Calculated properties

* SnCdSiGeO7 (P1, #1): PBE+D3 (remark: doubtful: it includes the strain energy of another functional's geometry) energy of mixing ΔE_mix (reference states: CdSnGe2O7 and CdSnSi2O7, both in space group C2) 2.531 meV per atom